{"compound": "low-density a-InGaZnO4 model with ρ = 5.24 g·cm⁻³", "system": "O atom (neighbours Ga at 1.85 Å (which has 4 O), In at 2.16 Å (6 O), In at 2.24 Å (6 O), Zn at 2.30 Å (4 O); 2.74 Å from the defect) at interstitial H (charge 0; as H on metal; nearest metals Zn at 1.8 Å, In at 2.7 Å, In at 3.0 Å, Zn at 3.4 Å and Zn at 3.5 Å)", "method": "HSE06 on r²SCAN geometries", "remark": "a learned potential made the glass; this form is never the stable one in HSE06", "contact hyperfine parameter for O-17 [MHz]": -18.0, "¹⁷O hyperfine principal value (smallest in magnitude) [MHz]": -7.3, "¹⁷O HFC tensor principal value of intermediate magnitude [MHz]": -7.6, "¹⁷O HFC tensor principal value of greatest magnitude [MHz]": -39.2}
{"compound": "amorphous oxide with a metal composition of In:Ga:Zn = 1:3:6", "system": "O atom (neighbours Ga at 1.94 Å (which has 3 O), Zn at 2.00 Å (4 O), Zn at 2.01 Å (4 O), In at 2.25 Å (6 O); 2.6 Å from the defect) at an O vacancy (charge +1; the missing O was bonded to 1 Ga and 3 Zn; nearest metals Ga at 1.7 Å, Zn at 2.1 Å, Zn at 2.4 Å, Zn at 2.7 Å and Zn at 3.3 Å)", "method": "r²SCAN", "remark": "not checked against measurements; a learned potential made the glass; this form is never the stable one in HSE06", "contact hyperfine parameter for O-17 [MHz]": -118, "¹⁷O hyperfine principal value (smallest in magnitude) [MHz]": -105, "¹⁷O HFC tensor principal value of intermediate magnitude [MHz]": -105, "¹⁷O HFC tensor principal value of greatest magnitude [MHz]": -145}
{"compound": "amorphous indium-gallium oxide (2:1 In:Ga)", "system": "O atom (neighbours Ga at 1.89 Å (which has 4 O), In at 2.16 Å (5 O), In at 2.31 Å (6 O), In at 2.35 Å (6 O); 2.71 Å from the defect) at an O vacancy (charge +1; the missing O was bonded to 1 In and 2 Ga; nearest metals Ga at 2.0 Å, In at 2.1 Å, Ga at 2.6 Å, Ga at 2.9 Å and In at 3.6 Å)", "method": "LAK on r²SCAN geometries", "remark": "not checked against measurements; a learned potential made the glass; the structure isn't a minimum in HSE06; it may ionize in a larger cell; this form is never the stable one in HSE06", "contact hyperfine parameter for O-17 [MHz]": -50.4, "¹⁷O hyperfine principal value (smallest in magnitude) [MHz]": -44.6, "¹⁷O HFC tensor principal value of intermediate magnitude [MHz]": -44.7, "¹⁷O HFC tensor principal value of greatest magnitude [MHz]": -61.9}
{"compound": "amorphous indium-zinc oxide (1:3 In:Zn)", "system": "O atom (neighbours Zn at 1.91 Å (which has 3 O), Zn at 1.97 Å (4 O), Zn at 1.99 Å (4 O), In at 2.42 Å (6 O); 2.49 Å from the defect) at an O vacancy holding two H (charge +1; as two H on metals; the missing O was bonded to 2 In and 2 Zn; nearest metals Zn at 1.8 Å, Zn at 2.4 Å, In at 2.5 Å, In at 2.6 Å and Zn at 2.7 Å)", "method": "LAK on r²SCAN geometries", "remark": "a learned potential made the glass; the structure isn't a minimum in HSE06; this form is never the stable one in HSE06", "contact hyperfine parameter for O-17 [MHz]": -32.6, "¹⁷O hyperfine principal value (smallest in magnitude) [MHz]": -8.9, "¹⁷O HFC tensor principal value of intermediate magnitude [MHz]": -9.2, "¹⁷O HFC tensor principal value of greatest magnitude [MHz]": -79.8}
{"compound": "amorphous indium-gallium oxide (1:1 In:Ga)", "system": "O atom (neighbours Ga at 1.87 Å (which has 4 O), Ga at 1.97 Å (5 O), In at 2.11 Å (3 O); 3.3 Å from the defect) at an O vacancy holding one H (charge 0; as H on metal; the missing O was bonded to 3 Ga; nearest metals Ga at 1.8 Å, In at 2.0 Å, Ga at 2.7 Å, Ga at 3.3 Å and Ga at 3.4 Å)", "method": "LAK on r²SCAN geometries", "remark": "not checked against measurements; a learned potential made the glass; this form is never the stable one in HSE06", "contact hyperfine parameter for O-17 [MHz]": -21.9, "¹⁷O hyperfine principal value (smallest in magnitude) [MHz]": -10.4, "¹⁷O HFC tensor principal value of intermediate magnitude [MHz]": -11.0, "¹⁷O HFC tensor principal value of greatest magnitude [MHz]": -44.2}
{"compound": "amorphous indium-zinc oxide (1:2 In:Zn)", "system": "O atom (neighbours In at 2.08 Å (which has 5 O), In at 2.17 Å (4 O), In at 2.19 Å (5 O); 2.56 Å from the defect) at an O vacancy (charge +1; the missing O was bonded to 2 In and 2 Zn; nearest metals In at 1.7 Å, Zn at 2.2 Å, Zn at 2.5 Å, In at 2.6 Å and Zn at 2.9 Å)", "method": "r²SCAN", "remark": "not checked against measurements; a learned potential made the glass; it may ionize in a larger cell; this form is never the stable one in HSE06", "contact hyperfine parameter for O-17 [MHz]": -53.3, "¹⁷O hyperfine principal value (smallest in magnitude) [MHz]": -41.8, "¹⁷O HFC tensor principal value of intermediate magnitude [MHz]": -41.9, "¹⁷O HFC tensor principal value of greatest magnitude [MHz]": -76.4}
{"compound": "amorphous oxide with a metal composition of In:Ga:Zn = 3:1:1", "system": "O atom (neighbours In at 2.06 Å (which has 5 O), In at 2.11 Å (4 O), In at 2.13 Å (5 O); 3.67 Å from the defect) at an O vacancy (charge +1; the missing O was bonded to 3 In; nearest metals In at 1.9 Å, In at 2.1 Å, In at 2.7 Å, Zn at 3.2 Å and In at 3.6 Å)", "method": "LAK on r²SCAN geometries", "remark": "not checked against measurements; a learned potential made the glass; this form is never the stable one in HSE06", "contact hyperfine parameter for O-17 [MHz]": -23.6, "¹⁷O hyperfine principal value (smallest in magnitude) [MHz]": -14.8, "¹⁷O HFC tensor principal value of intermediate magnitude [MHz]": -14.8, "¹⁷O HFC tensor principal value of greatest magnitude [MHz]": -41.1}
{"compound": "amorphous oxide with a metal composition of In:Ga:Zn = 1:1:4", "system": "O atom (neighbours Ga at 1.84 Å (which has 4 O), Zn at 1.86 Å (3 O), In at 2.14 Å (5 O); 2.74 Å from the defect) at an O vacancy (charge +1; the missing O was bonded to 1 In and 3 Zn; nearest metals Zn at 1.7 Å, Zn at 1.7 Å, Zn at 1.9 Å, In at 2.4 Å and Ga at 3.6 Å)", "method": "LAK on r²SCAN geometries", "remark": "not checked against measurements; a learned potential made the glass; this form is never the stable one in HSE06", "contact hyperfine parameter for O-17 [MHz]": -31.1, "¹⁷O hyperfine principal value (smallest in magnitude) [MHz]": -21.6, "¹⁷O HFC tensor principal value of intermediate magnitude [MHz]": -21.7, "¹⁷O HFC tensor principal value of greatest magnitude [MHz]": -49.8}